Crystal, Space group, System, Theory, Remark, Result
monoclinic MgSn₅Te₆, C2/m, -, r²SCAN, -, volume 31 Å³ per atom
α-UOF₄, -, "neutral O-site vacancy (V_O), simulation box of 36 atoms", GGA-PBEsol, doubtful, largest spin moment on one atom 0.877 μB
orthorhombic Ti₂ZnGe₃, Amm2, -, PET-OMat-S (machine-learned potential), -, lowest optical phonon at the zone centre (negative if imaginary) 85.40 cm⁻¹
BaNiSi, P4/nmm, "(100) surface, 4.0 Å film", r²SCAN, -, mean distance to the nearest neighbour 2.418 Å; distance between the film's outermost nuclei 2.228 Å; shortest distance between two atoms 2.237 Å
monoclinic PtPdSi₂(010), P2₁/m, t_film = 3.6 Å, LDA, doubtful: it includes the strain energy of another functional's geometry, surface energy 1.6 J/m²
tetragonal YRh₂B₂C(100), I4/mmm, t_film = 3.7 Å, rev-vdW-DF2, -, density of states within about 0.2 eV of the Fermi level 0.407 states/eV per atom
HfNi2Te3, C2/m, "(110) surface, 11.2 Å film", HSE, -, density of states within about 0.2 eV of the Fermi level 0.256 states/eV per atom
WSi3O8, C222, -, CHGNet 0.3.0 (machine-learned potential), -, elastic Debye temperature 582.0 K